We ran DFT-PBEsol on the band of the symmetric C-H stretch of CH3 bonded to C (3 modes per cell) at the reacting site after the step Si-H* + Hf(NEtMe)4 → Si-Hf(NEtMe)3* + HNEtMe on Si(100)-(2×1)-H phase with all dimers doubly occupied as H–Si–Si–H (lateral cell size 1.2 nm²) (remark: the product may have lower forms) and found that its average length of the stretching bonds is 1.103 Å. We ran DFT-PBEsol on the band of the symmetric N-H stretch of hydrogen-bonded NH2 bonded to Si (6 modes per cell) on β-Si<sub>3</sub>N<sub>4</sub>(10-10) with NH<sub>2</sub> and NH coverages of 4.5 and 4.5 nm⁻² (lateral cell size 1.3 nm²) and found that its average length of the stretching bonds is 1.032 Å. When the band of the C-H stretch of CH bonded to two C (the lower in wavenumber of 2 such; 2 modes per cell) at the reacting site after the step O-H* + Hf(MeCp)2Me(OMe) → O-Hf(MeCp)2(OMe)* + CH4 on hydroxyl-terminated α-Al<sub>2</sub>O<sub>3</sub>(0001) (15.3 μ-OH/nm²) (lateral cell size 1.4 nm²) is calculated with rev-vdW-DF2 (remark: the product may have lower forms), the average length of the stretching bonds is 1.093 Å. When the band of the antisymmetric N-H stretch of weakly hydrogen-bonded NH2 bonded to Si (3 modes per cell) at the reacting site before the step N-H* + Hf(NEtMe)4 → N-Hf(NEtMe)3* + HNEtMe on low-cristobalite SiO<sub>2</sub>(101) (NH<sub>2</sub> coverage: 4.9 nm⁻²) (lateral cell size 1.6 nm²) is calculated with r²SCAN+rVV10 (remark: one of several forms of this termination), the average length of the stretching bonds is 1.010 Å and the Cartesian IFC between the bonded atoms in the bond direction is 42.3 eV/Å². We ran r²SCAN+rVV10 on the band of the antisymmetric Hf-F stretch of F bonded to two Hf (mixed with the skeletal bend at Hf bonded to five F and O; one mode per cell) on amorphous HfO<sub>2</sub> with 6.7 × 10¹⁴ F atoms/cm² (lateral cell size 1.2 nm²) (remark: one small patch, and a learned potential made the glass) and found that its average length of the stretching bonds is 2.111 Å, its Cartesian IFC between the bonded atoms in the bond direction is 7.0 eV/Å² and its contribution of the assigned motion to the band is 62 %. We ran rev-vdW-DF2 on the band of the B-F stretch of F bonded to B and Ru (one mode per cell) at the reacting site before the step F* + BF2* → BF3 (earlier: BF3 dissociates at its bond to F) on pristine Ru(0001) (lateral cell size 1.0 nm²) and found that its average length of the stretching bonds is 1.388 Å. We ran rev-vdW-DF2 on the band of the antisymmetric Hf-N stretch of N bonded to two C and Hf (mixed with the rock of CH3 bonded to N; one mode per cell) at the reacting site after the step Ge-H* + Hf(NEtMe)4 → Ge-Hf(NEtMe)3* + HNEtMe on Ge(100)-(2×1), with one H on each dimer atom (1.3 nm² cell) (remark: the product may have lower forms) and found that its average length of the stretching bonds is 2.015 Å.